LaCuGa3 [I-4m2] | r²SCAN | Bader partial charge averaged over La sites: 1.46 e | Bader partial charge averaged over Cu sites: -0.37 e | Bader partial charge averaged over Ga sites: -0.36 e
tetragonal GeP | r²SCAN | electric field gradient Vzz at Ge: -2.98 ×10²¹ V/m² | electric field gradient asymmetry η at the germanium nucleus: 0.00 | unsigned quadrupole coupling constant (QCC) of Ge: 14.1 MHz | frequency of the uppermost Ge NQR line: 2.35 MHz | electric field gradient Vzz at P: -1.52 ×10²¹ V/m² | electric field gradient asymmetry η at the phosphorus nucleus: 0.00
Sc4TiIn3 [I4/mmm] | r²SCAN | electron occupation of the 3d subshell per scandium atom: 1.9 | Sc 3d-band center vs. EF (occupied states): -1.46 eV | electron occupation of the 3d subshell per titanium atom: 2.9 | Ti 3d-band center vs. EF (occupied states): -1.15 eV | electron occupation of the 5s subshell per indium atom: 1.2 | In 5s-band center vs. EF (occupied states): -5.99 eV
Cs2KMoBr6 [Fm-3m] | HSE06 | theoretical minimum direct band gap: 3.46 eV